DFT results

| compound | symmetry | theory | result |
|---|---|---|---|
| Ta₂NbZn | P4/mmm | DFT-r2SCAN | formation energy -0.01 eV per atom |
| Tl₂SrUBr₈ | P1̄ | r2SCAN+U | magnetic moment 0.17 μB per atom |
| RbNa₂Au₃As₂ | R3̄m | r2SCAN+rVV10 shifted to the HSE06 gap | refractive index at 589 nm (across c) 3.82; refractive index at 589 nm (along c) 4.33 |
| CrTi₂Te₆ | P3̄m1 | r2SCAN+rVV10 | states at the Fermi level 0.41 per eV per atom |